Mo3Si (Pm-3n), added Mo atom, having taken the site of one Si, which it pushed off
functional: RPBE + defect scattering theory
remark: not checked against measurements; less reliable, as a host atom has left its site
specific residual resistivity (dilute limit): 49.5 μΩ cm per at.%

free-standing ZrO2 slab (parent phase: antipolar orthorhombic Pbca, orientation: (100), cation layers: 6), indexed on a 10.1 × 5.3 × 5.1 Å cell, with 1 × (O replaced by NH) on each face per 27 Å² cell
functional: PBEsol on r2SCAN+rVV10 geometries
remark: not checked against measurements; the bare film is only metastable
energy per O-to-NH exchange on the clean film by reaction with NH3 and loss of H2O (products minus reactants): 1.336 eV

restructured form of amorphous Al2O3 with F, recoil ejection of AlF2 from the surface, kick along the outward normal to the group AlF2 as a whole with ligands that it shared with its neighbours, which has 4 Al-O and 2 F-Al bonds to the surface and whose Al lies 2.99 Å below the highest atom, 1.11 nm² cell at 0 K, one trajectory after a recoil of 22.45 eV
functional: r2SCAN molecular dynamics
remark: a learned potential made the glass
net potential-energy increase ΔE_p after 57.02 fs: 11.87 eV
net potential-energy increase ΔE_p after 69.46 fs: 12.34 eV
net potential-energy increase ΔE_p after 80.54 fs: 13.60 eV
net potential-energy increase ΔE_p after 95.97 fs: 14.33 eV
net potential-energy increase ΔE_p after 110.27 fs: 14.56 eV
net potential-energy increase ΔE_p after 124.94 fs: 15.16 eV

α-cristobalite SiO2 (101) with silanol number α_OH = 4.9 nm⁻² (single silanols), O atom (in H5O3Si2; bonded to 2 O) of the adsorbed product of the step O-SiH2(SiH3)* + O3 → O-SiH(SiH3)(OOOH)* (earlier: Si3H8 binds at O-H and loses SiH3 as SiH4), coverage 0.61 per nm²
functional: r2SCAN+rVV10
remark: the product may have lower forms
d_min(O–O): 1.41 Å
O-O bond length (max): 1.48 Å
z − z(top heavy atom of the adsorbate-free surface): 2.2 Å

rhombohedral barium titanium oxide, Fe_i
functional: HSE
remark: a lower state may be missing; less sure for a partly filled d or f shell; the host's gap is unsure; this method missed its lab check
E(+4/+3) - E_VBM: 0.54 eV
E_CBM - E(+4/+3): 3.62 eV
E(+3/+2) - E_VBM: 2.74 eV
E_CBM - E(+3/+2): 1.42 eV

hydroxylated monoclinic-phase HfO2(-111) at 2.3 terminal plus 2.3 bridging OH per nm², reaction OH* + HCOOH → O2CH* + H2O (surface group's replacement), 1.31 nm² cell
functional: r2SCAN+rVV10
ZPE correction to the reaction energy from separated reactants to separated products: -0.06 eV

amorphous In-Ga mixed oxide with a molar In-to-Ga ratio of 1:2, O atom (bonded to 1 In and 2 Ga; 2.79 Å from the defect) at an O vacancy (charge 0; the missing O was bonded to 3 Ga; nearest metals Ga at 1.6 Å, Ga at 2.0 Å, Ga at 2.1 Å, In at 3.3 Å and Ga at 3.4 Å)
functional: r²SCAN
remark: not checked against measurements; a learned potential made the glass; includes a lasting rearrangement of the glass; with the core hole its sign may differ
O 1s BE shift (initial state only) vs. mean O BE of the defect-free film: -0.14 eV
initial-state contribution to the O 1s binding energy shift, referenced to the same atom with no defect present: 0.09 eV

5-fold site on the GaF3(01-12) surface, top Ga atom (originally bonded to 5 F) carrying 2 N2H4, 2.01 nm² cell
functional: r2SCAN+rVV10
remark: a state may be metastable
q_Bader(Ga): 2.10 e
total net charge on the ligands (Bader): 0.48 e
displacement of the Ga atom away from the surface: 0.29 Å
shortest Ga-surface bond distance, d_min: 1.88 Å
CN of Ga to the surface (remaining bonds, excluding ligands): 4

IGZO (R3m, #160), As_i, ordered model, charge +3, no free-carrier scattering, averaged over directions
functional: PBEsol (partly with r2SCAN force constants) + T-matrix and Boltzmann transport
remark: the same calculation in r2SCAN missed its lab check on dopants that give free carriers; the defect's scattering is probably a little low; the real, disordered material conducts heat much less well; rough, as an atom is too loosely held to be harmonic
number density of defects degrading the 300 K lattice thermal conductivity by 10%: 6.3e+18 cm⁻³
number density of defects degrading the 300 K lattice thermal conductivity by 50%: 1.2e+20 cm⁻³

AlMo3 (Pm-3n, #223), Re_Al, rich limits set by the pure elements or spontaneous vacancies, ignoring other compounds
functional: PBEsol on r2SCAN geometries
remark: not checked against measurements
solution energy of Re under Mo-rich conditions, relative to bulk Re: 0.62 eV
solution energy of Re under Al-rich conditions, relative to bulk Re: 1.58 eV

N_O with added H near the a-SiO2/a-InGaZnO4 interface, 6.3 Å into the amorphous InGaZnO4 from interface 2
functional: HISS
remark: one site in one model; a metastable level in HSE06; the glass itself may hold the carrier; includes a wider rearrangement of the stack; an unsure charge correction; the same calculation in HSE06 missed its lab check
+2/+1 trap level above the valence band edge of amorphous InGaZnO4: 3.44 eV

S3SeZn4 (P-43m, #215), Ru_Zn, an ordered alloy, in the growth that favours it most, with chemical potentials relative to the elements of 0 eV for Ru and -0.91 eV for Zn
functional: r2SCAN with HSE06 band edges
remark: not checked against measurements
E_form at the VBM (q = +2): 0.49 eV
E_form at the VBM (q = +1): 1.16 eV
E_form at the VBM (q = 0): 2.45 eV
E_form at the VBM (q = -1): 4.52 eV
E_form at the VBM (q = -2): 7.93 eV
formation energy (E_F = E_g/2): 2.45 eV

protolytic elimination of HCl from InHCl2 + H2 to form InH2Cl in the gas phase
functional: r2SCAN-D4//ωB97X-D3(BJ)
enthalpy change from reactants to products at 298 K: 100.7 kJ mol⁻¹

reaction Mo(PhEt)2* + O* → Mo(cyclo[C(CHCH3)CHCHCHCHCH])(PhEt)* + OH* on Mo(321) precovered with 7.8 O per nm², 1.67 nm² cell, PhEt: ethylbenzene
functional: RPBE//rev-vdW-DF2
remark: a pose with a barely broken bond is lower; an adsorbate's ring lies on the surface, and has nearly left its metal; an adsorbed state may be short-lived; the layer rearranges into a higher form than its reference, and a lower one may exist; the barrier may be far too high, as the path may not begin at the reactant's lowest pose; only an estimate, as no saddle converged
barrier height from the separately adsorbed reactants: 2.04 eV

regular Ge-Ge bond with added NH near the interface of nitrided GeO2 on Ge(001), 1.1 Å into the Ge from interface 2
functional: r²SCAN
remark: one site in one model; shallow levels aren't counted; a lower structure may be missing; the defect moves or rebonds away from this site
q for all E_F within the Ge band gap: 0.00 e

amorphous In-Zn mixed oxide with a molar In-to-Zn ratio of 1:5, Zn atom (neighbours O at 1.95, 1.97 and 1.98 Å; H at 1.66 Å; nearest metal Zn at 2.92 Å; 1.66 Å from the defect) at an O vacancy with one H 2.6 Å away (charge +1; as H on metal; the missing O was bonded to 1 In and 3 Zn; the metals nearest to the vacant site are Zn at 2.4 Å, Zn at 2.6 Å, Zn at 2.7 Å, In at 2.9 Å and Zn at 3.1 Å)
functional: HSE06 on r2SCAN geometries
remark: such values missed their lab check; a learned potential made the glass; includes a lasting rearrangement of the glass
⁶⁷Zn C_Q: 13.5 MHz
quadrupolar asymmetry: 0.83

nickel disilicide (Fm-3m, #225), fluorite-type structure, in shear on (001) along [100], other stresses relaxed
functional: r²SCAN
separation of the neighboring silicon atoms pulled apart most when sheared to 31.5% strain: 3.174 Å

vacuum-separated ZrO2 (010) slab containing 6 cation planes and constructed from the non-centrosymmetric orthorhombic structure (space group Pca2_1), polar axis c, 2×1 cell, bare, doped with 2 Al for Zr and 1 O vacancy per 54 Å² cell, dopants in the outermost cation layer
functional: r2SCAN+rVV10
remark: this method missed its lab check; the doped film is only metastable with the dopants in the middle; includes a rearrangement of a face with the dopants in the middle
solute segregation energy E_segr from the film's mid-thickness (negative for favourable segregation): -0.490 eV per Al

a 2-atom Sn cluster on Si(100)-(2×1), with one H on each dimer atom, unreacted with the surface
functional: HSE06+D3(BJ)//r2SCAN+rVV10
remark: the same calculation in r2SCAN+rVV10 missed its lab check; rests on an intact structure that is metastable against reacting with the surface; the flat form isn't level
energy of the non-flat (heaped or upright) geometry referenced to the flat-lying geometry: 0.64 eV

hexagonal gallium mononitride, Si_N, neutral, 1 unpaired electron, averaged over directions
functional: r2SCAN + T-matrix and Boltzmann transport
remark: this method missed its lab check; leaves out scattering by the defect's spin or reorientation; the change in the bonds probably reaches beyond the atoms calculated; rough, as it's largely extrapolated to long waves
phonon heat conductivity for 1 × 10²¹ defects per cubic centimeter at 300 K: 22.3 W/mK

4H-carborundum, Mg_Si–Ti_Si pair, 4H polytype, charge 0, C1 symmetry, local vibrational mode: the 2nd highest of 4, mostly of atoms other than the defect's Mg, in a phonon gap
functional: RPBE at r2SCAN's lattice
remark: its lab check passed, but had no case like this; the ground state's spin is unsure
harmonic frequency: 656 cm^-1

cubic strontium titanium oxide, Mn_Ti
functional: DD-RSH-CAM
remark: this charge state isn't settled
d_min(Mn–O), q = +3: 1.80 Å
Δr(Mn) from the lattice site, q = +3: 0.06 Å
d_min(Mn–O), q = 0: 1.91 Å
Δr(Mn) from the lattice site, q = 0: 0.00 Å
d_min(Mn–O), q = -1: 1.93 Å
Δr(Mn) from the lattice site, q = -1: 0.00 Å

*CH3OH → *CH2OH + *H on Rh(111) predosed with fluorine to 11.9 atoms nm⁻², 1.01 nm² cell
functional: harmonic transition-state theory on optB88-vdW//rev-vdW-DF2
remark: the same calculation in rev-vdW-DF2 missed its lab check on clean surfaces' barriers; the barrier may be too high, as the path starts above the reactants' lowest state; only an estimate, as no saddle converged
log10 k_fwd (s⁻¹) at 200 °C: -4.0
log10 k_fwd (s⁻¹) at 300 °C: -1.2
log10 k_fwd (s⁻¹) at 400 °C: 0.8

reaction Ir(CH2CHCHCH2)(Cp)* + H* → Ir(CH2CHCHCH2)* + CpH* on Ir(100)
functional: RPBE//rev-vdW-DF2
remark: the path may rise further; only an estimate, as no saddle converged
barrier height from the separately adsorbed reactants: 0.66 eV